* silicon, Mn in an interstitial position, charge +2, spin 5/2, about Td symmetry, nucleus: Si with 4 Si at 2.35 to 2.43 Å and 1 Mn at 2.48 Å, 2.48 Å from the atom with the most spin, mean of 4 alike: HSE06 hybrid DFT (remark: the isotropic part lacks core polarization) isotropic part of the ²⁹Si hyperfine tensor 3.84 MHz, anisotropic HF interaction constant b for ²⁹Si (defined by A∥ = a + 2b) 0.98 MHz